rev-vdW-DF2 predicts that SiCHCH2 on θ-CuAl2(101), Al/Cu termination has an intra-adsorbate C–Si bond length of 1.90 Å.